First-principles data

| Formula | Symmetry | Case | Method | Remark | Result |
|---|---|---|---|---|---|
| the reaction CHNH* → CNH* + H* on Si-terminated HfSi(210) (axes b < c < a) | - | - | r2SCAN+rVV10//rev-vdW-DF2 | not checked against measurements | surface reaction energy ΔE, each adsorbate in its own cell 0.44 eV |
| amorphous In-Ga-Zn oxide (In:Ga:Zn = 1:3:6) | - | In atom (bonded to 6 O; 3.39 Å from the defect) at interstitial H (charge -1; as H on metal; nearest metals Zn at 1.7 Å, In at 1.8 Å, In at 2.7 Å, Zn at 3.3 Å and In at 3.4 Å) | r²SCAN | such values missed their lab check, which had only other elements; a learned potential made the glass; usually not the lowest form at this charge | ¹¹⁵In quadrupole coupling C_Q (eQV_zz/h) -215 MHz; EFG asymmetry parameter η 0.59 |
| wurtzite aluminium nitride | P6₃mc | interstitial H paired with an O-on-N substitution, charge 0, atom: Al with 1 H at 1.69 Å, 3 N at 1.89 to 1.94 Å and 1 O at 2.02 Å, 1.7 Å from the defect | PBEsol ΔSCF on r2SCAN geometries | such values missed their lab check, which had only other elements | Al 2p binding energy shift with respect to the pristine bulk 0.37 eV |
| wurtzite zinc monoxide | P6₃mc | N-on-O substitution, charge 0, spin 1/2, about Cs symmetry, nucleus: O with 4 Zn at 1.97 to 1.99 Å, 3.21 Å from the atom with the most spin, mean of 4 alike | PBEsol on HSE06 geometries | its structure isn't quite that of the measured centre | isotropic part of the ¹⁷O hyperfine tensor -2.32 MHz; A_dip(¹⁷O) (A∥ = A_iso + 2A_dip) -4.11 MHz; nuclear quadrupole coupling constant of ¹⁷O 0.27 MHz; net spin within the atom's Voronoi cell 0.023 electrons |
| wz-AlN:Mg,Ta with 25% Mg and 12.5% Ta as percentages of all cation sites | - | stress-free, Al₃₀Mg₁₂Ta₆N₄₈ SQS supercell, one configuration | r2SCAN+rVV10 | - | average effective coordination number of N 3.8; mean bond length at N sites 1.932 angstrom |
| elemental tantalum (Ta) | Im3̄m | substitutional Si dopant | r2SCAN + defect scattering theory | - | dilute-limit defect resistivity per at.% 5.41 μΩ cm per at.% |
| Sb on B's site beside a vacancy of N in free-standing monolayer h-BN | - | - | rev-vdW-DF2 | - | q at E_F = E_VBM + E_g/2 0.00 e |
| wz-AlN:Li,Ta with 4.17% Li and 4.17% Ta as percentages of all cation sites | - | fully relaxed, single Al₄₄Li₂Ta₂N₄₈ SQS, single domain | PBEsol | the same calculation in r2SCAN+rVV10 missed its lab check | piezoelectric modulus d33 8.6 pm/V; piezoelectric modulus d31 -3.3 pm/V; piezoelectric modulus d15 -3.1 pm/V; effective thin-film piezoelectric constant d33,f, clamped in plane, along c 6.20 pm/V |
| beta-Si3N4 | P63/m | interstitial Ti, in its lowest form at each charge | DD-r2SCAN | not checked against measurements | relaxation volume for q = +2, E_F at the VBM 2.9 Å^3; ΔV_rel (q = +2, E_F = E_C) 7.4 Å^3 |
| indium gallium zinc oxide (InGaZnO₄) | P2/m | P-on-O substitution, cation-ordered model, O sublattice site surrounded by 2 Ga + 2 Zn at 2.03 Å on average, spin moment 1 μB at charge 0 and 0 μB at charge -1, higher-energy local minimum at charge -1 | r²SCAN | one charge is never the lowest (negative U); such energies were too low in their lab check | optical ionization energy (vertical) for electron detrapping from charge -1 0.96 eV; vertical emission energy for radiative hole capture at charge state -1 0.83 eV |
| low-cristobalite SiO₂(101) with 4.9 single silanol groups per square nanometre | - | reaction O-Hf(C5H5)(OH)2* + H2O → O-Hf(OH)3* + CpH (co-reactant's ligand exchange; following O-H* + HfCp(NMe2)3 → O-Hf(C5H5)(NMe2)2* + HNMe2 and then O-Hf(C5H5)(NMe2)2* + H2O → O-Hf(C5H5)(NMe2)(OH)* + HNMe2 and then O-Hf(C5H5)(NMe2)(OH)* + H2O → O-Hf(C5H5)(OH)2* + HNMe2; the grafted Hf is bonded to one O of the surface), 1.63 nm² simulation cell | r2SCAN+rVV10 | - | TS distance between the H and C atoms that become bonded 1.35 angstrom; TS distance between the Hf and O atoms that become bonded 2.08 angstrom; transition-state interatomic distance of the O–H bond broken in the reaction 1.31 angstrom; TS bond length r(Hf–C), shortest of 5 bonds broken in the reaction 2.58 angstrom; TS bond length r(Hf–C), longest of 5 bonds broken in the reaction 3.66 angstrom; lower bound on ν‡ (imaginary mode, absolute value) 922 cm-1 |
| SnF₄ surface with (001) orientation | - | reaction Sn(hfac)* + 3 F* → Sn vacancy + SnF3(hfac)(g) at a top Sn atom (originally bonded to 6 F), in-plane supercell area: 1.65 nm2 | r2SCAN+rVV10 | not checked against measurements | energy cost of releasing the etch product from the surface into the gas phase 4.38 eV |